First-principles data

Within DD-PBE0 on HSE06 geometries, Si on N's site in wurtzite GaN (P63mc) (charge 0, spin 1/2, about C1 symmetry, nucleus: Ga with 3 N at 1.91 to 1.93 Å and 1 Si at 2.31 Å, 2.31 Å from the atom with the most spin) is found to have an e²qQ/h for ⁶⁹Ga of 31.0 MHz and a spin density integrated over the atom's Voronoi cell of 0.156 electrons.

gaseous GeBr2I2 (name: dibromodiiodogermane) was studied in binary-encounter-Bethe (BEB) theory on Hartree-Fock orbitals with an ωB97M-V threshold (remark: not checked against measurements), where its total ionization cross section at an incident electron energy of 10 eV equals 0.0466 Å², its total ionization cross section at an incident electron energy of 12 eV equals 1.14 Å², its total ionization cross section at an incident electron energy of 15 eV equals 4.74 Å², its total ionization cross section at an incident electron energy of 20 eV equals 10.2 Å², its total ionization cross section at an incident electron energy of 30 eV equals 16.4 Å² and its total ionization cross section at an incident electron energy of 50 eV equals 20.2 Å².

Within HSE06 ΔSCF on r2SCAN+rVV10 geometries, an O atom (in C6H20HfN3O3Zr; bonded to H and Zr; accepting an H bond from O) of the adsorbed product of the step Zr-O-H* + Hf(NMe2)4 → Zr-O-Hf(NMe2)3* + HNMe2 (earlier: ZrCl4 binds at O-H and loses Cl as HCl, then H2O replaces the grafted group's Cl with OH, releasing HCl (three times)) on α-cristobalite SiO2(101) with 4.9 single silanols per nm² (coverage 0.61 per nm²) (remark: not checked against measurements; the product may have lower forms) is found to have a ΔEB(O 1s) relative to O bound to 2 H in H₂O(g) of -2.09 eV.

Within DFT-HSE06, a vacant O site near the interface of SiO₂ on 4H-SiC (0001) and (000-1) (a-SiO₂, 5.0 Å from interface 1 with the Si-terminated (0001) face of 4H-SiC, 2-Si-bonded site) (remark: one site in one model; one charge is only metastable; this method missed its lab check; includes rebonding) is found to have a mass-weighted structural difference between the equilibrium geometries in charge states +2 and 0 of 13.3 amu^½ Å.

The ligand transfer O* + COCl2 → O-COCl* + Cl*, which hands Cl to a top Ga atom (originally bonded to 3 O) on clean β-Ga₂O₃(010) surface (surface unit cell of 1.37 nm²) was studied in RPBE//r2SCAN+rVV10 (remark: not checked against measurements; the surface is metastable, as it has a lower form), where its adsorption energy before reaction (negative if bound) equals 0.11 eV, its reaction energy referenced to the separated reactants equals -1.76 eV and its ΔE_rxn (separated reactants → product, most favourable site found) equals -2.49 eV.

Within HISS, an Au substitutional paired with an In substitutional in Si (overall spin moment 1 μB when the defect charge is +1, 2 μB when it is 0) (remark: the spin is unsure; such values missed their lab check) is found to have a vertical optical emission energy, conduction band to defect, charge +1 before capture of 1.07 eV, a vertical optical ionization energy, electron to the conduction band, initial charge state 0 of 1.27 eV, a vertical optical emission energy, defect to valence band, charge 0 before capture of 0.15 eV and a vertical absorption energy for exciting a valence band electron to the defect at charge +1 of 0.35 eV.

The reaction Si-O + NH3 → Si-NH2 + H-O of one molecule with one Si-O bond in phosphosilicate glass with one P to eight Si (modelled as Si32P4O74) (at one 1.6 Å bond picked as typical, with the attacked Si bonded to 4 O, and the leaving O to 2 Si at an angle of 161° to the bond) was studied in transition-state theory on r2SCAN+rVV10 (remark: not checked against measurements; the glass is a bond-switching model; may be several orders of magnitude too high; the attacked bond doesn't fully break; no tunnelling or back reaction), where its log10(k/s⁻¹) at 25 °C, with the molecule already next to the bond equals -29.0 and its log10 of the reaction rate per bond in s⁻¹ at 25 °C, in equilibrium with the gas at 1 bar equals -29.3.

A Zr substitutional on Y in cubic O₃Y₂ (#206) (charge +1, on the Y site with 6 O at 2.25 to 2.33 Å, atom: Y with 6 O at 2.25 to 2.37 Å, 3.5 Å from the defect) was studied in PBEsol ΔSCF on r2SCAN geometries (remark: such values missed their lab check, which had only other elements), where its Y 3d XPS chemical shift vs. the equivalent site in the defect-free crystal equals 0.34 eV and its Y 3d XPS chemical shift vs. the mean of all yttrium sites in the defect-free crystal equals 0.42 eV.